Simulation summary

With r²SCAN, we obtain for Ho5O12Rh2 (space group C2/m) a ΔEf of -2.9 eV/atom.
With r2SCAN+U+rVV10, we obtain for FeMo2O8Rb (space group P-3) a ΔEf of -2.0 eV/atom.
Calculations on C2PtTi3 (space group P63/mmc) with r²SCAN yield a ΔEf of -1.0 eV/atom.
Calculations on La2OSc2 (space group P4/mmm) with r2SCAN+rVV10 yield a ΔEf of -1.1 eV/atom.
Calculations on Ag8Ge3HfS8Se4 (space group Cm) with r2SCANh yield a ΔEf of -0.4 eV/atom.
With r2SCAN0, we obtain for O28Si7TiY8 (space group Cm) (NSP calculation) a ΔEf of -3.6 eV/atom.
With r²SCAN, we obtain for Ti4VSiSb2 (space group I4/mcm) a ΔEf of -0.7 eV/atom.
With r²SCAN, we obtain for Co5Al4Si (space group P4/mmm) a ΔEf of -0.5 eV/atom.
With r2SCAN+U, we obtain for KMnO9P3 (space group P-6c2) a ΔEf of -2.5 eV/atom.
Calculations on CuFeO5P (space group Pnma) with r2SCAN+U yield a ΔEf of -1.9 eV/atom.
Calculations on Cd2O4Sn (space group R-3) with r²SCAN yield a ΔEf of -1.4 eV/atom.
Calculations on monoclinic BaBiO3 (space group C2/m) with r²SCAN yield a ΔEf of -2.0 eV/atom.
With r²SCAN, we obtain for H2K3NO3Si (space group P-1) a ΔEf of -1.7 eV/atom.
With r2SCAN+U, we obtain for Cs2F7W (space group Pnma) a ΔEf of -3.0 eV/atom.
With r2SCAN+rVV10, we obtain for Sc6As2S (space group P-62m) a ΔEf of -1.2 eV/atom.
Calculations on K4MnO4 (space group P-1) with r2SCAN+U yield a ΔEf of -1.7 eV/atom.